Ti at the interface of a Σ13 (510)[001] symmetric tilt bicrystal of fcc Al, boundary loaded with 0.82 solute atoms per nm² by r2SCAN meta-GGA (remark: this method missed its lab check) => min. E$_{seg}$, E(most stable segregation site) − E(most stable site in bulk Al) -0.16 eV